Simulation summary

* Cs2Ag2F9 in C2/m, No. 12: DFT (r2SCAN) E_form -1.74 eV atom⁻¹
* ZnTiN2 in I41/amd: hybrid DFT (HSE06) computed bandgap 0.72 eV
* CsLaMgF6 in F-43m, No. 216: hybrid DFT (HSE06) net magnetization 0.00 μB per atom
* ScReB4 in Cmmm, No. 65: DFT (r2SCAN) average volume per atom 9.7 A^3/atom
* AlNbN2 in P63/mmc, No. 194: DFT (r2SCAN) computed bandgap 1.07 eV
* KNa2BiF6 in Pc, No. 7: r2SCAN+rVV10 average volume per atom 13.5 A^3/atom
* 1T-VCl2: r2SCAN+U+rVV10 average volume per atom 21.5 A^3/atom
* C40 CrSi2: DFT (r2SCAN) net magnetization 0.00 μB per atom
* CuSi2O5 in Imma, No. 74: DFT (r2SCAN) volumetric mass density 2.13 g/cm3, energy relative to the most stable decomposition products 54 meV per atom, energy of cohesion 5.83 eV atom⁻¹
* ordered Cs0.75Li0.25Sn in P21, No. 4: DFT (r2SCAN) volumetric mass density 3.93 g/cm3, energy relative to the most stable decomposition products 17 meV per atom, energy of cohesion 2.49 eV atom⁻¹
* ScB2C2 in Pbam, No. 55: DFT (r2SCAN) net magnetization 0.00 μB per atom
* LiNi2OsO6 in Pmn21, No. 31: DFT (r2SCAN) average volume per atom 10.0 A^3/atom